Calculations on TiCu3Ni2 (R3m) with GGA-PBEsol yield a longitudinal speed of sound in a polycrystal of 5.865 km/s, a transverse speed of sound in a polycrystal of 3.037 km/s and an elastic Debye temperature of 443.7 K. Calculations on a neutral Ti vacancy (site 1 of 2) in Ti3CrPt12 (P4/mmm) (32-atom cell) with GGA-PBEsol yield a density of states within about 0.4 eV of the Fermi level of 0.745 states/eV per atom, a spin polarisation near the Fermi level of 29.63 %, a net spin moment of the cell of 5.936 μB and a largest spin moment on one atom of 3.016 μB.